DFT-PBEsol gives the (110) surface of TiSi (Fm-3m) (5.4 Å film) a density of states N(E) averaged over approximately EF ± 0.2 eV of 0.836 states/eV per atom. DFT-PBEsol predicts that a (101̄0) slab of Ti (about 13 Å thick, with Ta for the outermost Ti) has a density of states N(E) averaged over approximately EF ± 0.2 eV of 1.347 states/eV per atom. DFT-PBEsol predicts that ScSrSi₄ (I4̄m2) has a density of states N(E) averaged over approximately EF ± 0.2 eV of 0.388 states/eV per atom. DFT (LDA) predicts that a free-standing 2D crystal of MoTe₂ (P2₁/m) (1 layer) (remark: doubtful: the average over energy may be far from the value at the Fermi level itself, and can even change the other way) has a density of states N(E) averaged over approximately EF ± 0.2 eV of 0.236 states/eV per atom.